Calculated properties

## S replacing one Si atom near the interface of the SiO2/Si(001) stack after H addition, distance from interface 1 into the Si: 4.0 Å
hybrid DFT (HSE06) results
remark: one site in one model; shallow levels aren't counted
equilibrium charge state for any Fermi level position in the Si gap: 1 e

## O_i near the interfaces of HfO2 with a SiO2 interlayer on Si(110), 1.1 Å into the amorphous HfO2 from interface 3, the second interface of SiO2 with HfO2, bonded to 3 Hf + 1 O at charge 0, bonded to 2 Hf at charge -2
hybrid DFT (HSE06) results
remark: one site in one model; shallow levels aren't counted; its depth differs with its charge
equilibrium charge state for any Fermi level position in the Si gap: -2 e